Simulation summary

* Si (Fd-3m), interstitial Pd at the Lomer edge dislocation, Burgers vector 1/2⟨110⟩, line along ⟨110⟩, glide plane (001), core structure: 5/7 ring, one defect per 15.4 Å of line: r²SCAN (remark: the crystal between the cell's cores is strongly sheared) shortest interatomic distance from Pd in the bulk crystal (charge state 0) 2.46 Å, Löwdin atomic charge on Pd in the bulk (q = 0) 0.43 e, bulk defect relaxation volume (q = 0) 7.8 Å3